First-principles data

MACE-MPA-0+D3(BJ) (machine-learned potential) run on Sn2GeSe6 [P-31m, trigonal], (0001)-plane biaxial strain: -1.2% finished: strain energy = 2.648 meV atom⁻¹, half-trace of the in-plane stress tensor (compression negative) = -1.485 GPa
DFT (PBE) run on BaAg2TiSe4 [I222, orthorhombic], ε_biax = -3% in the (010) plane, all other strains zero finished: strain energy = 12.46 meV atom⁻¹, half-trace of the in-plane stress tensor (compression negative) = -2.522 GPa
MACE-MPA-0 (machine-learned potential) run on ordered PtGe0.5Si0.5 [Pmc21, orthorhombic], [100], [001] shear strain component = +2.25% finished: strain energy = 1.162 meV atom⁻¹, shearing stress = 1.032 GPa
HSE06@PBE run on Ba4InNbO8 [C2/m, monoclinic] finished: calculated min. direct gap = 4.791 eV
DFT (PBEsol) run on SnSb (tin antimonide) [Pmna, orthorhombic], (001)-plane biaxial strain: -3% finished: distance from Sn to its farthest first-shell neighbor = 3.231 Å, out-of-plane strain normal to (001) = 3.195 %
RPBE run on anti-CdCl2-type cesium oxide [R-3m, rhombohedral], (0001)-plane biaxial strain: -2.25% (remark: doubtful: it relaxed to a cell whose proportions differ from the given one's by over 8%; without LO-TO splitting) finished: maximum zone-center phonon frequency (no LO-TO splitting) = 271 cm^-1
r2SCAN meta-GGA run on ScInGa2O6 [P3m1, trigonal] (remark: doubtful: it includes the strain energy of another functional's geometry) finished: ΔEf = -2.35 eV per atom
TPSS run on MgMnTe2 [P-4m2, tetragonal] finished: highest spin magnetic moment among all atomic sites = 4.236 μ_B
PET-OMat-S (machine-learned potential) run on ordered In0.5Ga0.5Se, two-dimensional (2D) nanosheet (remark: without LO-TO splitting) finished: maximum zone-center phonon frequency (no LO-TO splitting) = 253 cm^-1
DFT-LDA run on TiTa3Co8 [P3m1, trigonal], under uniaxial strain of +0.75% in the [0001] direction finished: cell length a = 4.633 Å, lattice constant c = 7.629 Å, mass density = 12.44 g cm⁻³, average nearest-neighbor distance = 2.441 Å, shortest Co–X distance (X in the first shell) = 2.298 Å, distance from Co to its farthest first-shell neighbor = 2.343 Å
DFT-LDA run on VW2PtS8 [P3m1], at 1 GPa finished: DOS within ~0.4 eV of EF = 0.367 states/eV per atom, highest spin magnetic moment among all atomic sites = 0.000 μ_B
DFT-LDA run on zinc-blende hafnium carbide finished: mass density = 10.36 g cm⁻³, average nearest-neighbor distance = 2.148 Å, cell length a = 4.961 Å, mean bond length between the Hf site and its 4 nearest neighbours = 2.148 Å; vs lab value: HfC (cubic, Fm-3m): density = 12.7 g/cm³
PET-OMat-S (machine-learned potential) run on Ti3MoSi3Ge [Pm, monoclinic] finished: cell volume per atom = 15.1 Å³/atom
PET-OMat-S (machine-learned potential) run on RuCoNiSi6 [Imm2, orthorhombic], (001)-plane biaxial strain: +1% finished: strain energy = 1.720 meV atom⁻¹, half-trace of the in-plane stress tensor (compression negative) = 1.888 GPa
SevenNet-l3i5 (machine-learned potential) run on PbAl2HfO6 [I-42m, tetragonal] (remark: without LO-TO splitting) finished: maximum zone-center phonon frequency (no LO-TO splitting) = 712 cm^-1
PBE+U run on Li3CrNi4O8 [C2/m] finished: cell volume per atom = 9.0 Å³/atom